Simulation summary

| compound | system | method | remark | result |
|---|---|---|---|---|
| a-Si₄O₅N₂ | one HCl molecule, TS geometry, bottleneck site of one supercell, within a ring formed by 7 Si, 3 N and 4 O atoms, centred 2.23 Å from the closest atom of the undistorted network, shortest contact H···O = 1.62 Å | r²SCAN+rVV10 | a learned potential made the glass; for the intact gas, which may also react with the glass; the top is approximate, as no saddle converged | harmonic wavenumber of the guest with the glass held still (highest mode) 2310 cm-1; harmonic wavenumber of the guest with the glass held still (2nd highest mode) 860 cm-1; harmonic wavenumber of the guest with the glass held still (3rd highest mode) 540 cm-1; harmonic wavenumber of the guest with the glass held still (4th highest mode) 300 cm-1; harmonic wavenumber of the guest with the glass held still (5th highest mode) 230 cm-1 |
| amorphous Si2N2O | one H2 molecule, at one cell's lowest site, centred 2.44 Å from the nearest atom of the undisturbed glass, closest contact H to O 2.21 Å, at rest | r²SCAN+rVV10 | a learned potential made the glass | harmonic wavenumber of the guest with the glass held still (highest mode) 4320 cm-1; harmonic wavenumber of the guest with the glass held still (2nd highest mode) 560 cm-1; harmonic wavenumber of the guest with the glass held still (3rd highest mode) 510 cm-1; harmonic wavenumber of the guest with the glass held still (4th highest mode) 440 cm-1; harmonic wavenumber of the guest with the glass held still (5th highest mode) 400 cm-1; harmonic wavenumber of the guest with the glass held still (6th highest mode) 250 cm-1 |
| densified non-crystalline SiO₂ | one triplet O2 molecule, at one cell's bottleneck, in a ring of 8 Si and 8 O atoms, centred 1.65 Å from the nearest atom of the undisturbed glass, closest contact O to O 2.43 Å, at the transition state | r²SCAN+rVV10 | the glass is a bond-switching model; the search can miss sites where the gas takes an electron or reacts | harmonic wavenumber of the guest with the glass held still (highest mode) 1610 cm-1; harmonic wavenumber of the guest with the glass held still (2nd highest mode) 310 cm-1; harmonic wavenumber of the guest with the glass held still (3rd highest mode) 300 cm-1; harmonic wavenumber of the guest with the glass held still (4th highest mode) 210 cm-1; harmonic wavenumber of the guest with the glass held still (5th highest mode) 140 cm-1 |
| phosphosilicate glass (PSG) with P:Si = 1:8 (Si₃₂P₄O₇₄ model) | one NO molecule, energetically preferred site in one glass model, centered 2.77 Å from the nearest atom of the unperturbed network, closest approach N–O at 2.64 Å, guest at rest | r²SCAN+rVV10 | the glass is a bond-switching model; the search can miss sites where the gas takes an electron or reacts | harmonic wavenumber of the guest with the glass held still (highest mode) 1970 cm-1; harmonic wavenumber of the guest with the glass held still (2nd highest mode) 200 cm-1; harmonic wavenumber of the guest with the glass held still (3rd highest mode) 140 cm-1; harmonic wavenumber of the guest with the glass held still (4th highest mode) 80 cm-1; harmonic wavenumber of the guest with the glass held still (5th highest mode) 60 cm-1; harmonic wavenumber of the guest with the glass held still (6th highest mode) 50 cm-1 |
| non-crystalline SiBCN with 8 atom % H (represented by Si₂₈B₂₄N₅₄C₈H₁₀) | one HF molecule, at the saddle point of the hop through one cell's limiting aperture, centered 2.05 Å from the closest atom of the undeformed glass, nearest contact H–N 2.08 Å | r²SCAN+rVV10 | the glass is a bond-switching model; for the intact gas, which may also react with the glass; the gas reacts beyond the saddle | harmonic wavenumber of the guest with the glass held still (highest mode) 3610 cm-1; harmonic wavenumber of the guest with the glass held still (2nd highest mode) 730 cm-1; harmonic wavenumber of the guest with the glass held still (3rd highest mode) 300 cm-1; harmonic wavenumber of the guest with the glass held still (4th highest mode) 170 cm-1; harmonic wavenumber of the guest with the glass held still (5th highest mode) 90 cm-1 |
| amorphous organosilica (SiCOH) with a quarter of its siloxane linkages replaced by Si-CH₂-Si (represented by Si₃₂C₁₆O₄₈H₃₂) | one N2 molecule, TS at the diffusion bottleneck of one supercell, ring containing 12 Si, 3 C and 9 O, centred 1.72 Å from the nearest atom of the undistorted network, closest approach N···H 2.23 Å | r²SCAN+rVV10 | the glass is a bond-switching model | harmonic wavenumber of the guest with the glass held still (highest mode) 2490 cm-1; harmonic wavenumber of the guest with the glass held still (2nd highest mode) 210 cm-1; harmonic wavenumber of the guest with the glass held still (3rd highest mode) 160 cm-1; harmonic wavenumber of the guest with the glass held still (4th highest mode) 100 cm-1; harmonic wavenumber of the guest with the glass held still (5th highest mode) 50 cm-1 |
| fluorosilicate glass (SiOF) with 7% F (modelled as Si36F8O68) | one N2 molecule, at one cell's bottleneck, in a ring of 9 Si and 9 O atoms, centred 1.68 Å from the nearest atom of the undisturbed glass, closest contact N to F 2.48 Å, at the transition state | r²SCAN+rVV10 | the glass is a bond-switching model | harmonic wavenumber of the guest with the glass held still (highest mode) 2490 cm-1; harmonic wavenumber of the guest with the glass held still (2nd highest mode) 280 cm-1; harmonic wavenumber of the guest with the glass held still (3rd highest mode) 260 cm-1; harmonic wavenumber of the guest with the glass held still (4th highest mode) 180 cm-1; harmonic wavenumber of the guest with the glass held still (5th highest mode) 130 cm-1 |
| hydrogenated amorphous silicon, with 10% H (modelled as H12Si108) | one CH4 molecule, at one cell's lowest site, centred 2.86 Å from the nearest atom of the undisturbed glass, closest contact H to Si 2.41 Å, at rest | r²SCAN+rVV10 | a learned potential made the glass | harmonic wavenumber of the guest with the glass held still (highest mode) 3150 cm-1; harmonic wavenumber of the guest with the glass held still (2nd highest mode) 3130 cm-1; harmonic wavenumber of the guest with the glass held still (3rd highest mode) 3110 cm-1; harmonic wavenumber of the guest with the glass held still (4th highest mode) 2990 cm-1; harmonic wavenumber of the guest with the glass held still (5th highest mode) 1500 cm-1; harmonic wavenumber of the guest with the glass held still (6th highest mode) 1490 cm-1 |
| a-SiC:H (42 at.% H, Si₄₀C₄₄H₆₀) | one H2O molecule, TS structure, migration bottleneck in one model cell, d(center–nearest atom) = 1.59 Å in the pristine glass, shortest contact r(H···H) = 1.77 Å | r²SCAN+rVV10 | the glass is a bond-switching model; what the saddle joins is unconfirmed; the barrier is only a lower bound for its path; a lower path may be missing | harmonic wavenumber of the guest with the glass held still (7th highest mode) 210 cm-1 |
| amorphous Si₂₈B₆P₄O₇₅ (BPSG, 3 B : 2 P : 14 Si) | one Xe atom, TS geometry, bottleneck site of one supercell, within a ring formed by 5 Si, 2 B and 7 O atoms, centred 2.01 Å from the closest atom of the undistorted network, shortest contact Xe···O = 2.71 Å | r²SCAN+rVV10 | the glass is a bond-switching model; bonds of the glass change; counted from a lower form of the glass | harmonic wavenumber of the guest with the glass held still (highest mode) 180 cm-1; harmonic wavenumber of the guest with the glass held still (2nd highest mode) 140 cm-1 |
| a-HfSiO₄ | one Ne atom, TS geometry, bottleneck site of one supercell, within a ring formed by 3 Hf, 4 Si and 7 O atoms, centred 1.46 Å from the closest atom of the undistorted network, shortest contact Ne···O = 2.32 Å | r²SCAN+rVV10 | a learned potential made the glass; the top is approximate, as no saddle converged | harmonic wavenumber of the guest with the glass held still (highest mode) 340 cm-1; harmonic wavenumber of the guest with the glass held still (2nd highest mode) 140 cm-1 |
| a-HfAl₂O₅ | one He atom, energetically preferred site in one glass model, centered 2.37 Å from the nearest atom of the unperturbed network, closest approach He–O at 2.41 Å, guest at rest | r²SCAN+rVV10 | a learned potential made the glass | harmonic wavenumber of the guest with the glass held still (highest mode) 420 cm-1; harmonic wavenumber of the guest with the glass held still (2nd highest mode) 330 cm-1; harmonic wavenumber of the guest with the glass held still (3rd highest mode) 230 cm-1 |
| low-k organosilicate glass (SiCOH) with a 1:3 CH3:Si ratio (Si₃₀C₁₀O₅₅H₃₀ supercell) | one NH3 molecule, energetically preferred site in one glass model, centered 2.8 Å from the nearest atom of the unperturbed network, closest approach H–O at 2.44 Å, guest at rest | r²SCAN+rVV10 | the glass is a bond-switching model | harmonic wavenumber of the guest with the glass held still (7th highest mode) 260 cm-1; harmonic wavenumber of the guest with the glass held still (8th highest mode) 210 cm-1; harmonic wavenumber of the guest with the glass held still (9th highest mode) 130 cm-1; harmonic wavenumber of the guest with the glass held still (10th highest mode) 110 cm-1; harmonic wavenumber of the guest with the glass held still (11th highest mode) 80 cm-1; harmonic wavenumber of the guest with the glass held still (12th highest mode) 70 cm-1 |
| porous organosilicate glass (SiCOH) with a CH3:Si ratio of 2:3 (Si₂₇C₁₈O₄₅H₅₄ model) | one CH4 molecule, TS structure, migration bottleneck in one model cell, d(center–nearest atom) = 3.16 Å in the pristine glass, shortest contact r(H···H) = 2.90 Å | r²SCAN+rVV10 | the glass is a bond-switching model | harmonic wavenumber of the guest with the glass held still (7th highest mode) 1320 cm-1; harmonic wavenumber of the guest with the glass held still (8th highest mode) 1310 cm-1; harmonic wavenumber of the guest with the glass held still (9th highest mode) 1310 cm-1; harmonic wavenumber of the guest with the glass held still (10th highest mode) 120 cm-1 |
| hydrogenated amorphous carbon (a-C:H, 36 at.% H, C₉₆H₅₄ cell) | one HF molecule, at one cell's bottleneck, in a ring of 27 C atoms, centred 1.53 Å from the nearest atom of the undisturbed glass, closest contact H to H 1.69 Å, at the transition state | r²SCAN+rVV10 | the glass is a bond-switching model | harmonic wavenumber of the guest with the glass held still (highest mode) 3510 cm-1; harmonic wavenumber of the guest with the glass held still (2nd highest mode) 570 cm-1; harmonic wavenumber of the guest with the glass held still (3rd highest mode) 450 cm-1; harmonic wavenumber of the guest with the glass held still (4th highest mode) 310 cm-1; harmonic wavenumber of the guest with the glass held still (5th highest mode) 190 cm-1 |
| organosilica glass (SiCOH) with equimolar CH3 and Si (model composition Si₂₂C₂₂O₃₃H₆₆) | one H2 molecule, TS structure, migration bottleneck in one model cell, d(center–nearest atom) = 1.32 Å in the pristine glass, shortest contact r(H···H) = 2.02 Å | r²SCAN+rVV10 | the glass is a bond-switching model | harmonic wavenumber of the guest with the glass held still (highest mode) 4410 cm-1; harmonic wavenumber of the guest with the glass held still (2nd highest mode) 470 cm-1; harmonic wavenumber of the guest with the glass held still (3rd highest mode) 360 cm-1; harmonic wavenumber of the guest with the glass held still (4th highest mode) 310 cm-1; harmonic wavenumber of the guest with the glass held still (5th highest mode) 200 cm-1 |
| amorphous SiOCN with 11% H (modelled as Si40O40N18C10H14) | one Ne atom, at one cell's lowest site, centred 2.57 Å from the nearest atom of the undisturbed glass, closest contact Ne to H 2.57 Å, at rest | r²SCAN+rVV10 | the glass is a bond-switching model | harmonic wavenumber of the guest with the glass held still (highest mode) 60 cm-1; harmonic wavenumber of the guest with the glass held still (2nd highest mode) 40 cm-1; harmonic wavenumber of the guest with the glass held still (3rd highest mode) 30 cm-1 |
| SiN:H (amorphous, H content 20 at.%, model Si₄₄N₆₂H₂₆) | one NH3 molecule, energetically preferred site in one glass model, centered 2 Å from the nearest atom of the unperturbed network, closest approach N–H at 1.86 Å, guest at rest | r²SCAN+rVV10 | the glass is a bond-switching model; for the intact gas, which may also react with the glass | harmonic wavenumber of the guest with the glass held still (7th highest mode) 440 cm-1; harmonic wavenumber of the guest with the glass held still (8th highest mode) 360 cm-1; harmonic wavenumber of the guest with the glass held still (9th highest mode) 200 cm-1; harmonic wavenumber of the guest with the glass held still (10th highest mode) 130 cm-1; harmonic wavenumber of the guest with the glass held still (11th highest mode) 110 cm-1 |
| a-HfO₂ | one He atom, energetically preferred site in one glass model, centered 2.57 Å from the nearest atom of the unperturbed network, closest approach He–O at 2.60 Å, guest at rest | r²SCAN+rVV10 | a learned potential made the glass | harmonic wavenumber of the guest with the glass held still (highest mode) 310 cm-1; harmonic wavenumber of the guest with the glass held still (2nd highest mode) 240 cm-1; harmonic wavenumber of the guest with the glass held still (3rd highest mode) 150 cm-1 |
| hydrogenated amorphous silicon carbonitride (a-SiCN:H, 39 at.% H, Si₃₆N₂₂C₂₈H₅₄ cell) | one He atom, at the saddle point of the hop through one cell's limiting aperture, centered 1.88 Å from the closest atom of the undeformed glass, nearest contact He–H 2.17 Å | r²SCAN+rVV10 | the glass is a bond-switching model | harmonic wavenumber of the guest with the glass held still (highest mode) 300 cm-1; harmonic wavenumber of the guest with the glass held still (2nd highest mode) 180 cm-1 |
| amorphous SiO2 with one OH group to six Si (modelled as Si36O75H6) | one Xe atom, at one cell's lowest site, centred 3.43 Å from the nearest atom of the undisturbed glass, closest contact Xe to O 3.50 Å, at rest | r²SCAN+rVV10 | the glass is a bond-switching model | harmonic wavenumber of the guest with the glass held still (highest mode) 50 cm-1; harmonic wavenumber of the guest with the glass held still (2nd highest mode) 40 cm-1; harmonic wavenumber of the guest with the glass held still (3rd highest mode) 30 cm-1 |